First-principles data

a learned potential, on a structure that it relaxed and DFT didn't gives Ti5CN4 (space group R-3m, No. 166) (partner: Ni(111)) an interfacial work of adhesion to (111)-oriented nickel, with both relaxation and energies from an ML potential rather than DFT of 2.71 J/m², a MLIP wetting ratio with Ni(111) (MLIP-relaxed structure, no DFT relaxation) of 0.57 and a specific interfacial energy with the (111) face of nickel from an ML force field (geometry optimised by the force field rather than DFT) of 1.56 J/m².